Crystal	Space group	Theory	Mean Bader basin volume (Tl) [Å³]	Mean Bader basin volume (Cu) [Å³]	Mean Bader basin volume (Pd) [Å³]	Mean Bader basin volume (F) [Å³]
CuF6PdTl2	I4/mmm, tetragonal	r2SCAN+U	25.3	8.8	13.9	12.7